Simulation summary

When the Ti-Pd-Bi compound Ti6PdBi (Pm-3, No. 200) is calculated with DFT (r2SCAN), the average DOS within approximately ±0.4 eV of the Fermi level is 1.021 states/eV per atom.